Simulation summary

Crystal & Space group & Case & Functional & Calculated band-gap energy [eV] \\
\hline
rhombohedral InBN2 & R3m & - & GW (G₀W₀@PBEsol) & 1.69 \\
triclinic CH3F2NOS & P-1 & - & HISS & 7.91 \\
cubic TiMo4In intermetallic & F-43m & - & DFT (r2SCAN) & 0.00 \\
PbTiAs2O8 & C2/m & +4.5% biaxial strain in the (010) plane & hybrid DFT (HSE06) & 4.24 \\
monoclinic Sc3BiTe5Se & P21/m & - & hybrid DFT (HSE06) & 1.05 \\
monoclinic MoWFe2As4 (molybdenum tungsten iron arsenide) & Pm & - & hybrid DFT (HSE06) & 0.00 \\
hexagonal NbCrPt6 intermetallic & P-6m2 & - & HISS & 0.00 \\
InAl4P4Sb & Imm2 & - & B1WC & 0.94 \\